DFT results

When O-site N (N_O) in zircon-type HfSiO4 (N↑ − N↓ equivalent to 1 μB at q = 0 and 0 μB at q = -1) is calculated with HISS (remark: such values missed their lab check), the emission FWHM at 0 K for electron capture in charge state 0 is 0.59 eV and the emission FWHM at 0 K for hole capture in charge state -1 is 0.61 eV.
When an In atom (bonded to 5 O; to 6 O without the defect; 3.96 Å from the defect) at an O vacancy (charge +2; the missing O was bonded to 2 Ga and 1 Zn; nearest metals Zn at 2.0 Å, Ga at 2.4 Å, Ga at 3.0 Å, Zn at 3.5 Å and In at 3.6 Å) in amorphous InGaZnO_x (In/Ga/Zn molar ratio 1/4/1) is calculated with LAK on r2SCAN geometries (remark: such values missed their lab check, which had only other elements; a learned potential made the glass), the nuclear quadrupole interaction constant C_Q(¹¹⁵In) is 166 MHz.
When one S atom captured by the Zr monovacancy in orthorhombic ZrSi2 [Cmcm] (S surrounded by 2 Si and 5 Zr, Si shifted off lattice sites, counting vacancy formation, S2 gas as S source, removed Zr relative to pure Zr) is calculated with r2SCAN (remark: not checked against measurements), the solution energy without ZPE correction is 3.84 eV and the E_sol (with ZPE) is 3.86 eV.
When interstitial P beneath the Si-terminated (10-11) surface of hexagonal MoSi2 (1.4 P atoms/nm², lowest-energy site 2.15–4.3 Å below the surface) is calculated with rev-vdW-DF2 (remark: metastable, as a structure with a displaced host atom lies over 1 eV lower), the height h of P above the top atoms of the bare surface is -4.53 angstrom, the d_min(P–Si) is 2.16 angstrom, the d_min(P–Mo) is 2.49 angstrom and the net Bader charge of P is -1.90 e.
We ran r2SCAN+rVV10 on the reaction Si-O + H2 → Si-H + H-O of one molecule with one Si-O bond in SiO2 (amorphous, ordinary density, from bond switching) (a single 1.64 Å bond, picked for its low product energy, between the attacked Si (bound to 4 O) and the leaving O (bound to 2 Si, bond angle 143°)) (remark: not checked against measurements; the glass is a bond-switching model) and found that its relative energy ΔE of the reactant complex (free gas + empty glass = 0) is -0.12 eV.
When the reaction Ir(C2H4)2(Cp)* → Ir(C2H4)(Cp)* + C2H4* on Ir(111) precovered with 5.0 O per nm² (slab area 1.61 × 10⁻¹⁴ cm² per cell) is calculated with harmonic transition-state theory on RPBE//rev-vdW-DF2 (remark: any barrier to entering the layer is left out; may be too fast, as any rise to the separated fragments isn't counted), the log10(reaction probability per collision from the gas) at 300 °C, site blocking by the layer ignored is -19.1.
We ran r2SCAN on the vacancy–Mg complex (Va_Ga–Mg_Ga) in β-Ga2O3 [C2/m] (Ga sites with 4 O at avg. 1.84 Å and 6 O at avg. 2.00 Å, spin moment 1 μB for charge +1 and 2 μB for charge 0, metastable state at charges +1 and 0) (remark: the same atoms are lower as another defect; may be a broken-symmetry spin state; one charge is never the lowest (negative U); the pair isn't bound at some charges; the carrier changes its orbital on the way; such barriers missed their lab check, and real ones can be far lower) and found that its classical e⁻ capture barrier (CCD curve crossing, q_initial = +1) is 0.97 eV.
When the gas-phase ion-pair formation e⁻ + Y(OH)(OiPr)2 → Y(OiPr)2⁺ + OH⁻ + e⁻ is calculated with B2GP-PLYP-D3(BJ)//ωB97X-D3(BJ) (remark: not checked against measurements), the 0 K thermochemical threshold energy is 8.81 eV.
When the reaction SiHMe3 → SiMe3* + H* (dissociative adsorption) on adsorbate-free Al(111) (slab model with a 1.10 nm² lateral cell) is calculated with transition-state theory on rev-vdW-DF2//r2SCAN+rVV10 (remark: r2SCAN+rVV10 missed its lab check on barriers), the log₁₀ of the rate of crossing the barrier from the gas, per free site, in s⁻¹, at p = 1 Torr and T = 100 °C is -3.2, the log₁₀ of the rate of crossing the barrier from the gas, per free site, in s⁻¹, at p = 1 Torr and T = 200 °C is -2.2, the log₁₀ of the rate of crossing the barrier from the gas, per free site, in s⁻¹, at p = 1 Torr and T = 300 °C is -1.5, the log₁₀ of the rate of crossing the barrier from the gas, per free site, in s⁻¹, at p = 1 Torr and T = 400 °C is -1.0, the log10 of the rate constant in s⁻¹ from the adsorbed state at 100 °C is 3.0 and the log10 of the rate constant in s⁻¹ from the adsorbed state at 200 °C is 5.0.
We ran r2SCAN on tetragonal AuCu(001) [P4/mmm] (L1₀, 17.9 Å slab relaxed in a 1×1 surface cell, cleaved between planes 1.79 Å apart, Cu-terminated on one face and Au-terminated on the other, Au atom 1.71 Å below the outermost atom of the Cu-terminated face) and found that its outward relaxation relative to the bulk-terminated position is 0.01 angstrom, its magnitude of the lateral shift from the unrelaxed bulk position is 0.00 angstrom, its QTAIM atomic charge is -0.36 e and its shortest Au-Cu interatomic distance is 2.638 angstrom.
When the reaction N-InMe2* + N2H4 → N-InMe(NHNH2)* + CH4 (co-reactant's ligand exchange; following N-H* + InMe3 → N-InMe2* + CH4; the grafted In is bonded to one N and two NH2 of the surface) on (0001) surface of β-Si3N4 covered with NH2 (6.0 nm⁻²) and NH (6.0 nm⁻²) (simulation box cross-sectional area: 1.50 nm2) is calculated with HSE06-D3(BJ)//r2SCAN+rVV10 with a ωB97M-V cluster correction (remark: not checked against measurements; includes a rearrangement of the surface; other bonds change too), the reactant adsorption energy (negative if bound) is -0.66 eV.
When the reaction Si3H8* → SiH3SiH2* + SiH3* on Si-terminated MnP-type RhSi(011) (axes b < a < c) precovered with 4.4 PF3 per nm² (1.58 nm² cell) is calculated with harmonic transition-state theory on rev-vdW-DF2 (remark: this method missed its lab check on clean surfaces' barriers; it may split as it lands; only an estimate, as no saddle converged), the log10 k_fwd (s⁻¹) at 200 °C is 5.0, the log10 k_fwd (s⁻¹) at 300 °C is 6.1 and the log10 k_fwd (s⁻¹) at 400 °C is 6.9.
We ran LC-ωPBE-D3(BJ)/SMD//B3LYP-D4 on aqueous-phase scission of the gallium–antimony bond in GaCl2(H2O)-SbH2 (a molecular model for GaSb) by the OH⁻ ion (3 extra explicit H2O, [etchant] = 1 M, hydrolysis pathway) (remark: this method missed its lab check; includes the metal's uptake of water; the metal may hold too few waters) and found that its ΔG_RC relative to isolated reactants (T = 25 °C) is -61.7 kJ mol⁻¹, its relative Gibbs free energy of TS1 (Ga-O bond making, Ga-Sb bond breaking, 25 °C, separated reactants = 0) is 42.1 kJ mol⁻¹, its Gibbs energy of the intermediate with respect to the separated reactants at 25 °C, broken-bond species with no new non-water group on the metal is 20.7 kJ mol⁻¹, its Gibbs free energy of the second transition state (H transfer) relative to the separated reactants at 25 °C is 27.0 kJ mol⁻¹ and its ΔG_PC relative to isolated reactants (T = 25 °C) is -51.5 kJ mol⁻¹.
We ran r2SCAN on HSE06 geometries on the Y–Al complex (Y_Zr–Al_Zr) in monoclinic ZrO2 [P2_1/c] (charge -1, spin 1/2, about C1 symmetry, nucleus: Y with 7 O at 2.16 to 2.57 Å, part of the defect, 2.57 Å from the atom with the most spin) (remark: this charge is never the stable one) and found that its site spin magnetisation (Voronoi-cell integration) is 0.008 electrons.
We ran RPBE//r2SCAN+rVV10 on the removal of one surface atom as TaF(g) on initially bare cubic TaN(100), after adsorbing 10.4 F per nm² (0.77 nm² cell) (remark: not checked against measurements; an upper bound; r2SCAN+rVV10's magnetism here may be an artefact; the starting surface has a lower form) and found that its E_removal (easiest site found, any ligands from the surface) is 6.11 eV.
When a surface Cu atom (bonded to 9 Cu, and to Br of the adsorbate; 0.1 Å above the adsorbate-free surface's top heavy atom; one of 6 alike) beside reacted GaBr3 (split into BrGa (on Cu) and 2 × Br (on Cu)) on clean (111) surface of copper (at a coverage of 1.14/nm²) is calculated with r2SCAN on r2SCAN+rVV10 geometries (remark: other products may be lower), the Bader effective charge of copper in the ground state is 0.11 e, the Bader charge of Cu with the core hole (hole charge included) is 0.61 e and the initial-state ΔBE(Cu 2p3/2) range across like atoms (max − min) is 0.08 eV.